Computed values

V2NSb (P63/mmc, No. 194)
functional: optB88-vdW
calculated electronic band gap: 0.00 eV

RbLiTe (P-6m2)
functional: HSE
calculated electronic band gap: 2.86 eV